low-density a-InGaZnO4 (ρ = 5.24 g/cm³), O atom (bonded to 1 In, 1 Ga and 1 Zn; 2.82 Å from the defect) at an O vacancy holding one H (charge -1; as H on metal; the missing O was bonded to 2 Ga and 1 Zn; nearest metals Zn at 1.5 Å, Ga at 1.7 Å, Ga at 2.1 Å, In at 3.3 Å and In at 3.8 Å) | r2SCAN (remark: such values missed their lab check; a learned potential made the glass; metals trap two of the electrons, and in HSE06 such forms are almost never as stable as charge +1) | oxygen-17 quadrupolar coupling C_Q 5.63 MHz | asymmetry parameter η of the electric field gradient tensor 0.47
In-Ga-Zn oxide (amorphous, 1:3:6 metal atomic ratio), O atom (bonded to 2 Ga and 1 Zn; 3.68 Å from the defect) at interstitial H (charge -1; as a hydroxyl; nearest metals Zn at 2.3 Å, Zn at 2.4 Å, Ga at 2.4 Å, Zn at 2.7 Å and Zn at 2.9 Å) | LAK on r²SCAN geometries (remark: such values missed their lab check; a learned potential made the glass; metals trap two of the electrons, and in HSE06 such forms are almost never as stable as charge +1) | oxygen-17 quadrupolar coupling C_Q 4.33 MHz
In-Ga-Zn oxide (amorphous, 1:4:1 metal atomic ratio), O atom (bonded to 1 In and 2 Ga; 2.83 Å from the defect) at an O vacancy (charge +2; the missing O was bonded to 1 In and 2 Ga; nearest metals Ga at 2.4 Å, In at 2.5 Å, Ga at 2.9 Å, Ga at 2.9 Å and Ga at 3.3 Å) | LAK on r²SCAN geometries (remark: such values missed their lab check; a learned potential made the glass) | oxygen-17 quadrupolar coupling C_Q 4.37 MHz
In-Ga-Zn oxide (amorphous, 1:1:2 metal atomic ratio), O atom (bonded to 1 In, 1 Ga and 2 Zn at 1.89 to 2.32 Å), quenched structure 4, no defects | r2SCAN (remark: such values missed their lab check; a learned potential made the glass) | oxygen-17 quadrupolar coupling C_Q 2.79 MHz | asymmetry parameter η of the electric field gradient tensor 0.64
amorphous In2O3, O atom (bonded to 4 In; 2.75 Å from the defect) at an O vacancy (charge 0; the missing O was bonded to 4 In; nearest metals In at 1.8 Å, In at 2.2 Å, In at 2.9 Å, In at 3.0 Å and In at 3.1 Å) | LAK on r²SCAN geometries (remark: such values missed their lab check; a learned potential made the glass; it may ionize in a larger cell; includes a lasting rearrangement of the glass) | oxygen-17 quadrupolar coupling C_Q -1.68 MHz
amorphous In-Ga oxide (In:Ga = 2:1), O atom (bonded to 4 In; 3.39 Å from the defect) at an O vacancy (charge 0; the missing O was bonded to 2 In and 1 Ga; nearest metals In at 1.7 Å, In at 1.7 Å, Ga at 2.6 Å, Ga at 3.1 Å and Ga at 3.3 Å) | HSE06 on r²SCAN geometries (remark: such values missed their lab check; a learned potential made the glass; it may ionize in a larger cell) | oxygen-17 quadrupolar coupling C_Q 2.22 MHz
amorphous Ga2O3, O atom (bonded to 3 Ga; 3.70 Å from the defect) at an O vacancy holding one H (charge -1; as H on metal; the missing O was bonded to 4 Ga; nearest metals Ga at 1.2 Å, Ga at 1.5 Å, Ga at 3.2 Å, Ga at 3.4 Å and Ga at 3.4 Å) | LAK on r²SCAN geometries (remark: such values missed their lab check; a learned potential made the glass; metals trap two of the electrons, and in HSE06 such forms are almost never as stable as charge +1) | oxygen-17 quadrupolar coupling C_Q 5.21 MHz
amorphous In-Ga-Zn oxide (In:Ga:Zn = 1:2:1), O atom (bonded to 1 In and 2 Ga; 3.72 Å from the defect) at an O vacancy holding one H (charge +1; as H on metal; the missing O was bonded to 1 In and 2 Ga; nearest metals Ga at 1.9 Å, In at 2.0 Å, Ga at 2.9 Å, In at 3.1 Å and Zn at 3.3 Å) | HSE06 on r²SCAN geometries (remark: such values missed their lab check; a learned potential made the glass; includes a lasting rearrangement of the glass) | oxygen-17 quadrupolar coupling C_Q 6.38 MHz
In-Ga-Zn oxide (amorphous, 1:1:4 metal atomic ratio), O atom (bonded to 1 In and 2 Ga; 2.89 Å from the defect) at an O vacancy (charge 0; the missing O was bonded to 1 In, 1 Ga and 1 Zn; nearest metals Ga at 1.4 Å, In at 1.8 Å, Zn at 2.5 Å, In at 3.5 Å and In at 3.5 Å) | r2SCAN (remark: such values missed their lab check; a learned potential made the glass) | oxygen-17 quadrupolar coupling C_Q 4.02 MHz | asymmetry parameter η of the electric field gradient tensor 0.70
In-Ga-Zn oxide (amorphous, 2:1:1 metal atomic ratio), O atom (bonded to 3 In and 1 Zn at 1.98 to 2.31 Å), quenched structure 7, no defects | r2SCAN (remark: such values missed their lab check; a learned potential made the glass) | oxygen-17 quadrupolar coupling C_Q -2.20 MHz | asymmetry parameter η of the electric field gradient tensor 0.40
In-Ga-Zn oxide (amorphous, 4:1:1 metal atomic ratio), O atom (bonded to 3 In; 2.93 Å from the defect) at interstitial H (charge +1; as a hydroxyl; nearest metals Zn at 2.5 Å, In at 2.6 Å, Ga at 2.6 Å, In at 2.7 Å and In at 3.0 Å) | HSE06 on r²SCAN geometries (remark: such values missed their lab check; a learned potential made the glass) | oxygen-17 quadrupolar coupling C_Q 5.11 MHz
a-Ga-Zn-O (cation ratio Ga:Zn = 2:1), O atom (bonded to 1 Ga and 2 Zn; to 2 Ga and 2 Zn without the defect; 3.99 Å from the defect) at interstitial H (charge -1; as a hydroxyl; nearest metals Ga at 2.5 Å, Ga at 2.5 Å, Zn at 2.9 Å, Ga at 3.0 Å and Ga at 3.2 Å) | HSE06 on r²SCAN geometries (remark: such values missed their lab check; a learned potential made the glass; metals trap two of the electrons, and in HSE06 such forms are almost never as stable as charge +1; includes a lasting rearrangement of the glass) | oxygen-17 quadrupolar coupling C_Q 2.12 MHz
a-In-Zn-O (cation ratio In:Zn = 1:1), O atom (bonded to 2 In and 2 Zn; 3.97 Å from the defect) at an O vacancy holding one H (charge +1; as H on metal; the missing O was bonded to 3 In and 1 Zn; nearest metals In at 2.0 Å, In at 2.3 Å, In at 2.5 Å, Zn at 2.6 Å and Zn at 2.6 Å) | HSE06 on r²SCAN geometries (remark: such values missed their lab check; a learned potential made the glass) | oxygen-17 quadrupolar coupling C_Q 2.89 MHz
a-In-Ga-O (cation ratio In:Ga = 1:2), O atom (bonded to 1 In and 3 Ga; 2.64 Å from the defect) at an O vacancy holding one H (charge -1; as H on metal; the missing O was bonded to 1 In and 3 Ga; nearest metals In at 2.0 Å, Ga at 2.1 Å, Ga at 2.2 Å, Ga at 2.4 Å and Ga at 3.2 Å) | HSE06 on r²SCAN geometries (remark: such values missed their lab check; a learned potential made the glass; metals trap two of the electrons, and in HSE06 such forms are almost never as stable as charge +1) | oxygen-17 quadrupolar coupling C_Q 4.15 MHz